Calculated properties

At the LAK on r2SCAN geometries level, an In atom (bonded to 4 O; to 5 O without the defect; 2.31 Å from the defect) at an O vacancy holding one H (charge +1; as H on metal; the missing O was bonded to 3 In; nearest metals In at 1.8 Å, In at 2.2 Å, In at 2.3 Å, In at 3.2 Å and In at 3.6 Å) in amorphous In-Ga-Zn oxide (In:Ga:Zn = 10:1:1) (remark: such values missed their lab check, which had only other elements; a learned potential made the glass) shows a ¹¹⁵In nuclear quadrupole coupling constant (C_Q) of -289 MHz.

At the harmonic transition-state theory on r2SCAN+rVV10//rev-vdW-DF2 level, SiF3I(ads) → SiF3(ads) + I(ads) on Si-terminated NbSi2(10-12) (remark: the same calculation in rev-vdW-DF2 missed its lab check on barriers) shows a lg(k_fwd/s⁻¹) at 200 °C of 10.5, a lg(k_fwd/s⁻¹) at 300 °C of 10.8, a lg(k_fwd/s⁻¹) at 400 °C of 11.0, a log₁₀(k_−1/s⁻¹), reverse step, per site with θ = 1 for each reacting adsorbate, T = 300 °C of -1.1 and a log10 of the reactive uptake coefficient per gas-surface collision at T = 300 °C of -2.5.

According to PBEsol on HSE06 geometries, a vacancy on the oxygen sublattice in monoclinic HfO2 (space group No. 14) (charge +1, spin 1/2, on the O site with 3 Hf at a mean 2.08 Å, about C1 symmetry, nucleus: O with 4 Hf at 2.11 to 2.29 Å, 6.03 Å from the atom with the most spin) has a ¹⁷O hyperfine coupling (Axx + Ayy + Azz)/3 of -15.3 MHz, an anisotropic ¹⁷O hyperfine coupling constant b (A∥ = a + 2b) of -1.55 MHz, a ¹⁷O CQ of -1.00 MHz and a Voronoi atomic spin population ρ of 0.012 electrons.

At the RPBE level, a 6-atom Pd cluster on TiN(111), with a full layer of NH in the places of the next N (lowest form found, unreacted with the surface) (remark: the same calculation in r2SCAN+rVV10 missed its lab check; the program warned about an electronic state; this method wrongly makes the bulk metal magnetic; a cluster changed between flat and heaped in this method; an idealized termination; the flat form isn't level) shows a per-atom energy with the bulk metal as zero of 1.39 eV.

According to r2SCAN+rVV10, the band of the umbrella of NH3 bonded to Ga (3 modes per cell) on GaN(0001) surface with 75% of the surface Ga sites terminated by NH2 and 25% by NH3 (1.0 nm² per periodic cell) (remark: the slab has an unscreened polarization field) has a harmonic vibrational frequency (intensity-weighted average) of 1270 cm⁻¹ and a harmonic wavenumber after deuteration (H → D) of 960 cm⁻¹.

At the B2GP-PLYP-D3(BJ)//ωB97X-D3(BJ) level, the gas-phase dissociative electron attachment e⁻ + cod → C8H11 (SMILES [CH]1/C=C\CC/C=C\C1) + H⁻ (parent molecule: 1,5-cyclooctadiene) (remark: not checked against measurements) shows a thermochemical threshold at 0 K of 3.06 eV.

According to HISS, near-interfacial V_O in an amorphous HfO2/InGa3Zn2O8 bilayer, both layers amorphous (d = 0.7 Å from interface 1 into a-InGa3Zn2O8, first shell 1 Ga / 1 Hf / 1 Zn) (remark: one site in one model; a metastable level in HSE06; the glass itself may hold the carrier; includes a wider rearrangement of the stack; not converged with the cell's size; the same calculation in HSE06 missed its lab check) has a thermodynamic transition level ε(+1/0) relative to the valence band maximum of amorphous InGa3Zn2O8 of 2.91 eV.

According to ωB97X-D3(BJ), gaseous TaFCl⁻ (triplet, anion of: chlorofluorotantalum) (remark: a ground state's spin is unsure) has a zero point energy (ZPE) of 0.066 eV.

According to PBEsol ΔSCF on r2SCAN+rVV10 geometries, a C atom (bonded to 3 H and C) of intact adsorbed EtOH on bare W(110) (coverage 0.88 per nm²) (remark: its lab check passed, but had no case like this) has a BE(C 1s) relative to the Fermi edge with single-line experimental calibration of 285.17 eV.

At the PBEsol ΔSCF on r2SCAN+rVV10 geometries level, an O atom (bonded to H and C) of intact adsorbed acetic acid on (111)-oriented CoSi2 with a bare surface ending in the atomic planes Si, Co, Si (adsorbed at an areal density of 0.91/nm²) (remark: not checked against measurements; at best metastable, as a reacted form is lower) shows a binding-energy shift ΔEb of the O 1s photoemission peak after adding the work function of the surface without adsorbates, taking O attached to H and C in gas-phase AcOH as zero of -1.56 eV.

According to PBE0-D3(BJ)//ωB97X-D3(BJ), gaseous Co(CO)(NO)(CNMe) (name: carbonyl(methyl isocyanide)(nitrosyl)cobalt) has a first vertical ionization energy of 6.91 eV.

According to RPBE//rev-vdW-DF2, the reaction Ru(acac)(CO)2* → Ru(CO)2* + acac* on Al-terminated RuAl(100) (acac: acetylacetonate) (remark: this method puts whole depositions too far uphill) has a ΔE of reaction with adsorbates at infinite separation of -0.36 eV.

According to r2SCAN meta-GGA, a peroxide O-O bond arising from self-trapping of holes (net charge +2) in amorphous In-Ga-Zn-O with [In]:[Ga]:[Zn] = 2:1:1 (in a few-Å radius around an O site at the VB edge (original nearest neighbors Zn 1.92 Å, In 2.06 Å, In 2.13 Å), EF at the CB edge, perfect film as reference) (remark: a learned potential made the glass; not checked against measurements, and a related check on crystals missed; one site in one model) has a formation energy in charge state +2 of 2.43 eV.

According to detailed balance with unit sticking on r2SCAN+rVV10//rev-vdW-DF2, HCN/t-MoSi2(112) (Si-terminated) (remark: the same calculation in rev-vdW-DF2 missed its lab check on binding energies; the surface itself rearranges) has a log10 of the desorption rate constant in s⁻¹ at 200 °C of -1.2, a log10 of the desorption rate constant in s⁻¹ at 300 °C of 2.0 and a log10 of the desorption rate constant in s⁻¹ at 400 °C of 4.3.

At the PBEsol + Boltzmann transport level, D022 TaPd3 (remark: the same calculation in r2SCAN missed its lab check) shows a phonon-limited electrical resistivity along a at 673 K of 21.0 μΩ cm, a phonon-limited electrical resistivity along c at 673 K of 28.3 μΩ cm and a direction-averaged phonon-limited resistivity at 673 K of 23.0 μΩ cm.

At the r2SCAN with half a core hole level, an O atom (neighbours Zn at 1.97 Å (which has 4 O), Zn at 2.06 Å (5 O), In at 2.09 Å (6 O)) in amorphous 5:1:6 indium-gallium-zinc oxide (no defects, quench #3, broadening = 1 eV, energy calibrated to expt. ZnO peak) (remark: such values missed their lab check; a learned potential made the glass) shows an O K-edge XANES onset energy at σ = 0.25 Mb of 531.11 eV, a center of gravity of the O K-edge absorption from 528 to 548 eV of 538.23 eV, an O K-edge NEXAFS peak position (1st of 5) of 532.9 eV, an E_peak (O K-edge XAS, 2nd of 5 peaks) of 535.9 eV, an E_peak (O K-edge absorption, peak 3 of 5) of 538.2 eV and an O K-edge XAS peak position (4th of 5 peaks) of 541.4 eV.